La substituting for Ca in cotunnite-type CaH2 (Pnma) (1 in 8) was studied in revTPSS (remark: doubtful), where its net μ_spin per cell equals 0.473 μB and its largest local magnetic moment (spin contribution) equals 0.088 μB. Sn incorporated on the vanadium sublattice (Sn(V)) in alpha-divanadium pentoxide (Pmmn) (25% Sn-doped) was studied in PBE+D3(BJ) (remark: doubtful: the moment doesn't fit the electron count, so bands are partly filled on this k-mesh), where its net μ_spin per cell equals 0.855 μB and its largest local magnetic moment (spin contribution) equals 0.441 μB. Within r2SCAN, Bi incorporated on the Te sublattice (BiTe) in rock-salt barium monotelluride (Fm-3m) (1 of 16 replaced) is found to have a net μ_spin per cell of 1 μB and a largest local magnetic moment (spin contribution) of 0.450 μB. Within r2SCAN, a neutral interstitial Cu atom (Cu(i)) in NaLiTaNbO6 (C2) (30-atom host supercell) is found to have a net μ_spin per cell of 1 μB and a largest local magnetic moment (spin contribution) of 0.303 μB.